Formula & Space group & Theory & Result \\
\hline
Ba2Mn2O5 & C2 & hybrid DFT (HSE06) & calculated min. direct gap 2.68 eV; calculated E$_g$^SOC 2.65 eV \\
monoclinic Li$_2$Mg$_4$BiSbTe$_2$ & Cm & hybrid DFT (HSE06) & calculated min. direct gap 1.91 eV \\